According to r2SCAN, Zr migration by the vacancy mechanism in Ni2Al3 in P-3m1 (on Ni's site, paired with a vacancy of Ni) (remark: in the lowest pair an atom of Al has filled the Ni vacancy and left its own site empty) has a Zr magnetic moment in the lowest-energy configuration of 0 μB, a relaxation volume in the lowest-energy state of 12.6 Å3, a closest Zr-Ni contact in the lowest-energy structure of 2.51 Å and a closest Zr-Al contact in the lowest-energy structure of 2.74 Å.